Computed values

We ran optB88-vdW//rev-vdW-DF2 on the reaction Rh(hfac)* + H* → Rh* + Hhfac* on Rh(111) (Hhfac: hexafluoroacetylacetone (enol), hfac: hexafluoroacetylacetonate) (remark: this method puts whole depositions too far uphill) and found that its reaction energy (each species adsorbed separately) is 0.20 eV.
When polar orthorhombic (Pca21) ZrO2 with Y on 12.5% of the cation sites and compensating vacancies on 3.12% of the O sites, with the dopants filling adjacent cation planes in turn, normal to the polar phase's b axis (stress-free, Zr28Y4O62 cell) is calculated with DFT-r2SCAN (remark: not checked against measurements; the polar phase is strongly distorted), the Hill bulk modulus is 197 GPa and the Hill shear modulus is 87 GPa.